Simulation summary

At the r2SCAN-L level, SrSnS3 (#221) shows a density of states within about 0.2 eV of the Fermi level of 0.425 states/eV per atom.